Simulation summary

With DFT (PBEsol), we obtain for a neutral Sc antisite on the Pt site (11-fold site) in tetragonal PPt$_5$Sc (space group P4/mmm) (28-atom simulation cell, with respect to the elemental phases) a formation energy E$_f$ of -0.35 eV.

With r2SCAN meta-GGA, we obtain for tetragonal HfPd$_5$Zn (space group P4/mmm) a density of states within about 0.4 eV of the Fermi energy of 0.479 states/eV per atom.

With B1WC, we obtain for Se-site Te in cubic Na$_3$PSe$_4$ (space group I$\bar{4}$3m) (sublattice concentration 1/16) a theoretical maximum bandgap in the neighbourhood of the Fermi energy of 1.989 eV and a theoretical E$_{gap}$ (HOMO-LUMO) of 1.989 eV.

Calculations on Ge-site Si in orthorhombic AsGePZn (space group I2$_1$2$_1$2$_1$) (sublattice concentration 1/8) with DFT-LDA (remark: doubtful: it includes the strain energy of another functional's geometry) yield a ΔE$_{sub}$ of -0.34 eV.